Si vacancy close to the interface between pseudomorphic Si and the underlying Si0.75Ge0.25(001), 7.6 Å from interface 1 on the Si0.75Ge0.25 side, at a site with 1 Ge and 3 Si nearest neighbours / DFT-HSE06 (remark: one site in one model; a broken-symmetry spin state; this method missed its lab check) / (+1/0) charge transition level above the VBM of Si0.75Ge0.25: 0.02 eV / (+1/0) charge transition level below the CBM of Si0.75Ge0.25: 0.99 eV / (+1/0) charge transition level above the Si VBM: 0.18 eV / distance of the (+1/0) trap level below E_C of Si: 0.80 eV / (0/-1) charge transition level above the VBM of Si0.75Ge0.25: 0.56 eV / (0/-1) charge transition level below the CBM of Si0.75Ge0.25: 0.45 eV
S on Si's site with added H near the interface of SiO2 on Si0.75Ge0.25(001) strained to Si, 3.9 Å into the Si0.75Ge0.25 from interface 1 / TASK (remark: one site in one model; one charge is only metastable; the same calculation in HSE06 missed its lab check) / (0/-1) charge transition level above the VBM of Si0.75Ge0.25: 0.88 eV